crystal  space group  system  theory  remark  result
AlB2-type B2Nb  -  point defect Ni_Nb, 1-in-8 replacement  PET-OMat-S (machine-learned potential)  -  substitution energy 2.14 eV
GeHf2O8Sn  #35  point defect P_O (site 4 of 4), 1-in-32 replacement  DFT (r2SCAN)  -  lattice constant a 6.758 Å; lattice constant b 6.647 Å; lattice constant c 6.351 Å; mean distance from the doped site to its 3 nearest neighbours 2.373 Å; change in volume per atom 2.366 %
Ba2PdSr2  #123  neutral point defect H_i, relative to the pure elements, supercell of 30 atoms  DFT (r2SCAN)  -  formation energy -0.67 eV
laitakarite (Bi4Se3)  -  point defect C_Se (3-fold site), 1-in-12 replacement  vdW-DF2  -  substitution energy 4.42 eV
ordered Zr0.2Ti0.8Se2  #164  neutral point defect V_Se (site 2 of 5), relative to the pure elements, supercell of 45 atoms  DFT (LDA)  doubtful: it includes the strain energy of another functional's geometry  formation energy 2.02 eV
Sr2PtAuN  P4/mmm  neutral N vacancy, 30-atom cell  DFT (PBEsol)  -  density of states within about 0.4 eV of the Fermi level 0.466 states/eV per atom
MgPbSe2(100) slab  #12  4.0 Å thick film  HSE12  -  ionization potential 5.42 eV
AgAl4CuNi  #6  -  EAM (force field)  doubtful: it relaxed to a cell whose proportions differ from the given one's by over 8%  volume 15.3 Å³/atom